LAK predicts that IrSn4 (I41/acd) (r2SCAN structure) has a ⟨v_F⟩ of 7.55 ×10⁵ m/s.

HSE06 gives F_S point defect in suspended monolayer 1T-SnS₂ (remark: depends on the cell's size; a lower bound, as the guest's own compounds aren't counted; not checked against measurements) a neutral-state formation energy, Sn-rich, relative to F₂ gas for F of -2.39 eV and a neutral-state formation energy, S-rich, relative to F₂ gas for F of -1.71 eV.

rev-vdW-DF2 gives Ru(PF₂)(PF₃)(ads) → Ru(PF₃)(ads) + PF₂(ads) on Ru(0001) (remark: this method puts whole depositions too far uphill; a bond is so stretched that an adsorbate may be little more than its pieces; a ligand is bound by another atom than usual) an energy change of the surface reaction, each species adsorbed on its own of -0.07 eV.

r²SCAN + dilute-defect thermodynamics with r²SCAN vibrations predicts that a tungsten self-interstitial (Wᵢ) in tetragonal pentatungsten trisilicide (I4/mcm, no. 140) (in an open site, not as a dumbbell, lowest such form found) (remark: not checked against measurements) has a log₁₀ of the thermal-equilibrium defect concentration per lattice site at 400 °C at exact stoichiometry of -41.1, a log10 of the equilibrium defect site fraction (per lattice site) at 400 °C, 0.2 at.% Si excess of -43.4 and a log10 of the equilibrium defect site fraction (per lattice site) at 400 °C, 0.2 at.% W excess of -40.2.

rev-vdW-DF2 gives inward transport of carbon atoms at the (111)-oriented palladium surface (1.7 C atoms/nm², from its most stable site up to 2.15 Å deep to that 2.15 to 4.3 Å deep) an overall barrier height excluding zero-point energy of 1.76 eV, a ZPE-corrected barrier minus uncorrected barrier of 0 eV and an attempt frequency at 300 °C of 5.8e+12 s⁻¹.

B3LYP-D4/C-PCM gives the intermediate in the aqueous oxidation of the Si-H bond of Si(OSiH3)(SiH3)2-H (a cluster model of silicon's native oxide) by H2O2 (3 further explicit waters, etchant at 1 mol/L, multistep oxidation; at this point: adduct) a Si–H distance to the leaving group of 1.493 Å.

PBEsol gives Ag on Mo's site at the ⟨100⟩ edge dislocation in Mo (Im-3m) (Burgers vector ⟨100⟩, line along ⟨011⟩, glide plane (011), one defect per 8.9 Å of line) (remark: the same calculation in r2SCAN missed its lab check in other metals) a defect–dislocation binding energy, positive for attraction of 1.31 eV.

BEEF-vdW on rev-vdW-DF2 geometries predicts that an ordered monolayer of the sulfonic acid C4H10O3S (R-SO3H → RSO3* + H*, R = butyl, H* on a surface anion) on unmodified WO₃(001) in the monoclinic phase (remark: not checked against measurements; a small difference, which magnifies errors; at one density or more, protons moved, so the layer isn't quite the equation's product) has an energy change per molecule added on taking the packing density from 1.84 to 3.69 per nm² (negative if energy is released) of -0.9 eV.

r2SCAN predicts that C trapped at a vacancy of Co in CoSi (P213) (C next to 2 Co and 4 Si) has a shortest carbon-cobalt distance of 1.89 Å, a shortest carbon-silicon distance of 1.92 Å and an off-centre distance of carbon from the closest ideal cobalt site (vacated) of 1.08 Å.

PBEsol predicts that substitutional S on Al sites at the Σ3 (111)[1-10] STGB in CsCl-structured RuAl (1.62 solute atoms per nm²) (remark: not checked against measurements) has a ΔE_seg, most stable site, referenced to the like site in bulk RuAl (negative for binding) of -0.44 eV.

PBE0-D3(BJ) gives the gas-phase reaction GaMe2Br → GaMe2 + Br a Ga-L bond length in the reactant (L = leaving ligand, bound through Br) of 2.314 Å, a Σ(Wiberg-Mayer bond orders) to the leaving ligand of 1.00, a relaxed force constant of the cleaved bond, before cleavage of 174 N/m, a q_Bader(leaving ligand) in the reactant of -0.59 e and a ΔE_elec for dissociation into unrelaxed fragments of 423 kJ/mol.

CCSD(T)//ωB97X-D3(BJ) predicts that gaseous CFCl (name: chlorofluoromethylene) (remark: not checked against measurements) has an electron affinity at the fixed neutral geometry of 0.49 eV and an anion vertical detachment energy of 1.52 eV.

r2SCAN gives an O atom (bonded to 1 In and 2 Ga at 1.84 to 2.16 Å) in amorphous InGaZnO_x (In/Ga/Zn molar ratio 5/1/3) (defect-free, quenched sample 1) (remark: such values missed their lab check; a learned potential made the glass) a NQCC C_Q for ¹⁷O of 5.37 MHz and a quadrupolar asymmetry parameter η_Q of 0.55.

B2GP-PLYP-D3(BJ)//ωB97X-D3(BJ) predicts that the gas-phase dissociative ionization e⁻ + SiHMe(OEt)2 → SiHMe(OEt) + OEt⁺ (rearranged) + 2 e⁻ (remark: not checked against measurements) has a thermodynamic threshold (T = 0 K) of 11.37 eV.

ωB97M(2)//PBE0-D3(BJ) gives the gas-phase reaction AsH2Et → AsH3 + C2H4 (remark: not checked against measurements) a ΔH(298 K) of reaction of 100.8 kJ/mol.

r²SCAN-D4//ωB97X-D3(BJ) predicts that the gas-phase ion-pair formation e⁻ + Ti(OtBu) → Ti⁺ + OtBu⁻ + e⁻ (remark: not checked against measurements; a ground state's spin is unsure) has a thermodynamic threshold (T = 0 K) of 8.79 eV.